First-principles data

With DFT (LDA), we obtain for ZrIrBi [F-43m] an average electron effective mass of 0.12 m₀. Calculations on FrCs3CuBr3 [Amm2] with vdW-DF2 yield an average electron effective mass of 0.57 m₀. With DFT-PBEsol, we obtain for CsCd4P2As [P4/mmm] (remark: doubtful) an average electron effective mass of 0.07 m₀. With DFT (r2SCAN), we obtain for Al$_{4}$Si$_{3}$GeP$_{4}$ [Cm, no. 8] an average electron effective mass of 0.31 m₀. Calculations on TiSi$_{3}$C$_{4}$ [P3m1, no. 156] with DFT-PBEsol yield an average electron effective mass of 1.03 m₀. With mBEEF, we obtain for RbAuSeSO8 [P1] (remark: doubtful) an average electron effective mass of 4.25 m₀. Calculations on Ba$_{2}$ScFeO$_{6}$ [Fm$\bar{3}$m, no. 225] with r2SCAN-L (remark: not the ground state; doubtful: the gap is so narrow that the bands may be inverted) yield an average electron effective mass of 0.86 m₀. With DFT (r2SCAN), we obtain for AgIn$_{2}$PSe$_{2}$ [I$\bar{4}$m2, no. 119] an average electron effective mass of 0.05 m₀.